First-principles data

When an F atom (in F4H3N2W; bonded to W; accepting an H bond from O; one of 3 alike) of the adsorbed product of the step O-WF5* + N2H4 → O-WF4(NHNH2)* + HF (earlier: WF6 binds at O-H and loses F as HF) on (101)-oriented α-cristobalite SiO2 with a single-silanol surface concentration of 4.9 × 10¹⁴ cm⁻² (coverage 0.61 per nm²) is calculated with r2SCAN+rVV10 (remark: the product may have lower forms), the bond length F-W is 1.94 Å, the hydrogen-bond length from H to its acceptor (accepted from O) is 1.73 Å and the height above the adsorbate-free surface's top heavy atom is 1.3 Å. When an O atom (bonded to 2 In and 2 Ga; 3.96 Å from the defect) at interstitial H (charge -1; as a hydroxyl; nearest metals Ga at 2.3 Å, Zn at 2.4 Å, Zn at 2.7 Å, In at 2.8 Å and Ga at 2.8 Å) in amorphous phase of In-Ga-Zn-O with 1:3:2 cation stoichiometry is calculated with r2SCAN (remark: not checked against measurements; a learned potential made the glass; metals trap two of the electrons, and in HSE06 such forms are almost never as stable as charge +1; includes a lasting rearrangement of the glass; without the cell's charged background, about 0.2 eV higher per unit of positive charge; with the core hole its sign may differ), the initial-state O 1s binding-energy shift (relative to its element's mean in the defect-free film) is 0.28 eV and the initial-state O 1s binding-energy shift (relative to the same atom without the defect) is 0.06 eV. When a complex of W at the Hf position and C at the O position in monoclinic HfO2 [P21/c] (charge +1, spin 1/2, on the O site with 4 Hf at a mean 2.20 Å, about C1 symmetry, nucleus: Hf with 6 O at 2.02 to 2.29 Å and 1 C at 2.33 Å, 2.33 Å from the atom with the most spin) is calculated with PBEsol on HSE06 geometries (remark: this charge is never the stable one), the net spin on the atom (in its Voronoi cell) is 0.019 electrons. We ran r2SCAN on missing O atom with F added, near the boundary of amorphous Al2O3 on amorphous SiO2 (5.2 Å into the amorphous Al2O3 from interface 1) (remark: one site in one model; a metastable level in HSE06; the glass itself may hold the carrier; the same calculation in HSE06 missed its lab check) and found that its transition level above valence band of amorphous Al2O3 (0/-1) is 3.73 eV. When the reaction Hf-O + NH3 → Hf-NH2 + H-O of one molecule with one Hf-O bond in Hf2Si2O5N2 (amorphous) (at one 1.89 Å bond picked as typical, with the attacked Hf bonded to 3 O and 2 N, and the leaving O to 1 Si and 1 Hf at an angle of 157° to the bond, with the molecule beside it, before it reacts) is calculated with r2SCAN+rVV10 (remark: a learned potential made the glass), the distance from the attacked Hf to the leaving O is 1.89 Å, the distance from the attacked Hf to the molecule's N is 2.39 Å, the distance from the molecule's N to the transferred H is 1.03 Å and the distance from the leaving O to the transferred H is 2.66 Å. When P substitutional at the O site of freestanding single-layer BiOCl is calculated with HSE06 (remark: such values missed their lab check), the transition level above valence band (+2/+1) is 2.10 eV, the transition level below conduction band (+2/+1) is 1.67 eV, the transition level relative to the vacuum level (+2/+1) is -6.08 eV, the transition level above valence band (-1/-2) is 4.02 eV, the transition level below conduction band (-1/-2) is -0.25 eV and the transition level relative to the vacuum level (-1/-2) is -4.16 eV. When CH3CH2OH on Ir(111) + 2.5 Me-amd/nm² precoverage (1.61 nm² cell, Me-amd: N,N'-dimethylacetamidinate) is calculated with rev-vdW-DF2 (remark: this method missed its lab check on clean surfaces; the clean surface's cell may differ in width; it binds differently on the clean surface), the change in adsorption energy from the clean surface (positive if weaker) is -0.01 eV. When an O atom (bonded to 1 Ga and 3 Zn; 3.68 Å from the defect) at interstitial H (charge -1; as a hydroxyl; nearest metals Zn at 2.3 Å, Zn at 2.4 Å, Zn at 2.6 Å, Zn at 2.7 Å and Ga at 3.0 Å) in amorphous Ga-Zn mixed oxide with a molar Ga-to-Zn ratio of 1:2 is calculated with LAK on r2SCAN geometries (remark: such values missed their lab check; a learned potential made the glass; metals trap two of the electrons, and in HSE06 such forms are almost never as stable as charge +1; includes a lasting rearrangement of the glass), the quadrupole coupling C_Q of ¹⁷O is -3.05 MHz. When vacancy-compensated Lu-doped Pca2₁ Hf0.5Zr0.5O2, Lu on 6.25% of cation sites and vacancies on 1.56% of O sites ((001) film at +2% biaxial strain, one quasi-random Hf15Zr15Lu2O63 cell, lowest unconstrained path found for polarization reversal in 32 formula units) is calculated with HSE06 on r2SCAN+rVV10 geometries (remark: not checked against measurements; the path passes a structure below both polar states), the switching barrier is 4.5 meV per formula unit. We ran r2SCAN on an O atom (bonded to 4 In; 3.78 Å from the defect) at an O vacancy holding one H (charge -1; as H on metal; the missing O was bonded to 1 In and 2 Zn; nearest metals Zn at 1.2 Å, In at 1.8 Å, Zn at 2.0 Å, Zn at 3.2 Å and Zn at 3.3 Å) in amorphous phase of In-Ga-Zn-O with 2:1:3 cation stoichiometry (remark: such values missed their lab check; a learned potential made the glass; it may ionize in a larger cell; metals trap two of the electrons, and in HSE06 such forms are almost never as stable as charge +1) and found that its quadrupole coupling C_Q of ¹⁷O is -3.24 MHz and its field-gradient asymmetry η is 0.55. We ran HSE06 ΔSCF on r2SCAN geometries on a Ga atom (neighbours O at 1.86, 1.86, 1.86 and 1.97 Å; nearest metal Ga at 2.83 Å; 3.33 Å from the defect) at an O vacancy (charge +2; the missing O was bonded to 1 Ga and 3 Zn; nearest metals Zn at 1.7 Å, Zn at 2.4 Å, Ga at 2.4 Å, Zn at 3.0 Å and Ga at 3.3 Å) in amorphous phase of In-Ga-Zn-O with 1:1:2 cation stoichiometry (remark: not checked against measurements; a learned potential made the glass; includes a lasting rearrangement of the glass; without the cell's charged background, about 0.2 eV higher per unit of positive charge) and found that its core-level Ga 2p binding-energy shift (relative to its element's mean in the defect-free film) is 0.56 eV. We ran r2SCAN on a complex of F at an interstitial site and a substitutional Si dopant in diamond-cubic Ge (at the measured lattice, charge +1, C1 symmetry, atom: the defect's F, with 1 Si and 1 Ge as neighbours) and found that its bond angle Si-F-Ge is 159 degrees. When a complex of La at the Zr position and La at the Zr position in monoclinic ZrO2 [P21/c] (charge -1, spin 1/2, about C1 symmetry, nucleus: Zr with 7 O at 2.07 to 2.20 Å, 2.18 Å from the atom with the most spin) is calculated with PBEsol on HSE06 geometries (remark: this charge is never the stable one; the isotropic part lacks core polarization), the axial ⁹¹Zr hyperfine coupling b (A∥ = a + 2b) is -0.41 MHz. We ran RPBE//rev-vdW-DF2 on the reaction CH3CH2I* → C2H5* + I* on Ru(0001) precovered with 4.9 C2H5 per nm² (1.02 nm² cell) (remark: not checked against measurements; the layer has a lower arrangement that the search missed; the search may have missed a lower arrangement of the layer) and found that its reaction energy (each species adsorbed separately) is -0.92 eV. We ran RPBE//r2SCAN+rVV10 on the etch step (*Si)(*SiH)2SiI + I2(g) → (*Si)(*SiH)SiI2 + *SiHI (I2 breaking the Si-Si chain bond) on Si(110), with one H on each top Si atom (1.25 nm² cell) (remark: r2SCAN+rVV10 missed its lab check on barriers; a lower path may exist) and found that its activation barrier (from the adsorbed state) is 2.94 eV, its transition-state energy (relative to the separated reactants) is 2.92 eV and its reverse barrier is 0.41 eV. We ran rev-vdW-DF2//r2SCAN+rVV10 on the removal of one surface atom as SiO(g) on rearranged form of bare C54-TiSi2(001), after adsorbing 15.3 O per nm² (1.57 nm² cell) (remark: not checked against measurements; a rebuilt layer, which a real surface needn't reach; an upper bound; r2SCAN+rVV10's magnetism here may be an artefact) and found that its removal energy (at the easiest site found, with any ligands taken from the surface) is 4.82 eV.